Q: What does r2SCAN+rVV10 give for C16H18ClNO (P-1)?
A: The energy above the ground-state hull is 195 meV per atom, the cohesive energy of the solid is 4.82 eV atom⁻¹ and the ρ is 1.38 g/cm^3.

Q: What does r2SCAN give for triclinic Mg4MnN4 (P-1, no. 2)?
A: The me* at 19° from [1−1−1] is 0.94 m_0, the me* at 23° from [01−1] is 2.0 m_0 and the me* at 16° from [110] is 15 m_0.

Q: What does r2SCAN give for cubic Zn4P6N12Te (I-43m, no. 217)?
A: The electric field gradient Vzz at N is -5.80 ×10²¹ V/m², the EFG asymmetry (N) is 0.85, the N NQCC (absolute value) is 2.87 MHz, the position of the highest-frequency peak in the nitrogen NQR spectrum is 2.76 MHz and the electric field gradient Vzz at Te is 0.00 ×10²¹ V/m².

Task: estimate the r2SCAN result for orthorhombic Y3Mg2Zr2 (Cmmm, no. 65).
Answer: average Y Bader charge 0.93 e, average Mg Bader charge -0.53 e and average Zr Bader charge -0.87 e

Q: What does r2SCAN give for rhombohedral KLi2Cu2As2 (R-3m, no. 166)?
A: The width of the energy range where the principal components of Re ε differ in sign is 1.27 eV and the absorptive part ε2 of the interband dielectric function averaged from 800 to 2500 nm is 6.8.

Q: What does r2SCAN+rVV10 give for monoclinic C5H13N3O5 (P21, no. 4)?
A: The bulk modulus divided by modulus of rigidity is 2.36, the speed of sound (longitudinal) is 4.63 km s⁻¹, the transverse acoustic velocity is 2.41 km s⁻¹, the mean sound speed is 2.69 km s⁻¹, the T_Debye is 398 K and the minimal lattice thermal conductivity (k_min) is 1.3 W/(m·K).

Q: What does r2SCAN give for cubic Mg2CrH6 (Fm-3m, no. 225)?
A: The perceptual lightness L* is 33, the a* (CIELAB colour) is -4, the colour coordinate b* is -22 and the CIELAB chroma C* is 22.

Q: What does r2SCAN+rVV10 shifted to the HSE06 gap give for rhombohedral SrPuBr6 (R-3, no. 148)?
A: The ordinary-ray index of refraction at a wavelength of 589 nm is 2.12 and the c-axis refractive index at 589 nm is 2.34.